crystal  symmetry  system  theory  remark  result
O3 Sn1 Zr1  R3̄  neutral interstitial zirconium, supercell size: 40 atoms, reference: pure elements  DFT-HSE06  doubtful: it includes the strain energy of another functional's geometry  defect formation enthalpy ΔHf -1.32 eV
Au2 Ca1 Sn2 Sr1  P3̄m1  (112̄0)-oriented surface, t_film = 4.8 Å  DFT-r2SCAN  doubtful: it includes the strain energy of another functional's geometry  surface energy per unit area 0.79 J/m^2
Cl3 Cs1 K2  Immm  (010)-oriented surface, t_film = 13.1 Å  DFT-HSE06  -  computed electronic band gap 5.99 eV
YbPt2  Fd-3m  -  HSE12s  -  DOS near EF (about ±0.4 eV) 0.495 states/eV per atom
Fe4 Pd1 Pt3  P4/mmm  neutral palladium-on-iron antisite, periodic cell with 32 atoms  r2SCAN+rVV10  -  DOS near EF (about ±0.4 eV) 0.615 states/eV per atom; spin polarization ratio near the Fermi energy -55.07 %; total spin moment ms of the cell 54.37 Bohr magnetons; maximum local spin moment 3.364 Bohr magnetons
Hg2SiS4  I-42m  (101) surface, 10.1 Å film  DFT-r2SCAN  -  surface energy per unit area 0.15 J/m^2
Au5 Y1  F4̄3m  neutral yttrium vacancy, periodic cell with 24 atoms  DFT (LDA)  -  DOS near EF (about ±0.4 eV) 0.424 states/eV per atom
Al5 Ga1 Ni6  Cmmm  -  DFT-r2SCAN  -  lattice parameter a 4.059 Å; lattice parameter b 12.19 Å; c lattice constant 5.704 Å
Co1 Fe6 Ni1 Pt2  P4mm  -  DFT-r2SCAN  -  DOS near EF (about ±0.4 eV) 0.604 states/eV per atom; spin polarization ratio near the Fermi energy -55.37 %; maximum local spin moment 3.230 Bohr magnetons
Ni3 W1 Zn2  P4/mmm  -  DFT-HSE06  -  computed electronic band gap 0.00 eV
As1 Sb1 Sr4  P4/mmm  yttrium dopant on a strontium site, site fraction 1/16  DFT-r2SCAN  -  lattice parameter a 5.354 Å; c lattice constant 7.622 Å; mean dopant-site bond length (CN = 10) 3.549 Å; atomic volume change ΔΩ/Ω0 -1.658 %
Ni2Mo3O8  P63mc  Zn substituting for Ni (6-fold site), 1 in 4  PBEsol+DMFT  doubtful: the cell's symmetry or starting geometry may have kept it from a lower structure  max. long-lived d moment (PM state) 1.870 Bohr magnetons; instantaneous d-shell moment (maximum over sites) 1.920 Bohr magnetons
Fe1 Hf2 Pt1 Sb2  I4̄2d  (110)-oriented surface, t_film = 10.9 Å  vdW-DF-cx  -  electron work function 3.90 eV
Cl4 Cs1 H2 Rb1  I422  -  DFT-PBEsol  -  cell volume per atom 27.6 Å3/atom
Ba1 Ca1 Pt1  P4/nmm  (100)-oriented surface, t_film = 11.8 Å  HSE03  -  computed electronic band gap 0.00 eV
Sc3Te4  P-1  P substituting for Te (4-fold site), 1 in 20  DFT-r2SCAN  -  DOS near EF (about ±0.4 eV) 0.437 states/eV per atom
Ge1 O4 Si1  Pmmm  neutral silicon vacancy (site 2 of 2), periodic cell with 48 atoms  SCAN  -  computed largest eigenvalue gap in the neighborhood of the Fermi level 3.365 eV; computed energy gap between occupied and unoccupied states 0.000 eV
Si4 Ta3  I4/mmm  -  DFT-PBEsol  -  DOS near EF (about ±0.4 eV) 0.433 states/eV per atom
Fr2ThI6  P-3m1  (10-10) surface, 14.5 Å film  DFT-r2SCAN  -  electron affinity (EA) 2.32 eV
O3 W1  P4̄2₁m  iridium dopant on a tungsten site, site fraction 1/8  AM05  doubtful: the moment doesn't fit the electron count, so bands are partly filled on this k-mesh  total spin moment ms of the cell 2.334 Bohr magnetons; maximum local spin moment 0.900 Bohr magnetons
As1 Hg1 Sb1 Sr2  Cmc2₁  (110)-oriented surface, t_film = 8.8 Å  BEEF-vdW  doubtful: it includes the strain energy of another functional's geometry  surface energy per unit area 0.68 J/m^2
Co1 Ni1 Pt1 Si3  Pm  -  BEEF-vdW  -  DOS near EF (about ±0.4 eV) 0.278 states/eV per atom; enthalpy of mixing ΔH_mix from the P21/m end members CoNi₂Si₃ and CoPt₂Si₃ 9.487 meV/atom
IrPtSn4  P4/mmm  (101) surface, 7.4 Å film  DFT-PBEsol  -  electron work function 4.18 eV
Cd3 Se3 Te1 Zn1  Cm  -  DFT-r2SCAN  -  hole effective mass mh* harmonically averaged over directions 0.276 m₀